DFT results

With HSE06 hybrid DFT, we obtain for NiBiON [P4/nmm] a computed band-gap energy (incl. SOC) of 0.00 eV.

With r2SCAN meta-GGA, we obtain for Co₃Si [Pnma] a cobalt 3d density of states at the Fermi energy per eV per cobalt atom of 0.71 and a silicon 3p density of states at the Fermi energy per eV per silicon atom of 0.085.

Calculations on CaCo₂P₄O₁₄ [P1] with r²SCAN+U yield a largest magnetic moment from the spin density integrated over an atomic sphere of 3.07 μB.

With r2SCAN meta-GGA, we obtain for Al₅Ga₈Ag [I-4] a cell volume per atom of 18.3 Å³ per atom.